Simulation summary

trigermanium tetranitride (I-43d, No. 220); revPBE+D3(BJ); formation energy -0.10 eV/atom [experimental value: Ge3N4 (phase not stated): formation enthalpy -0.0933 eV/atom]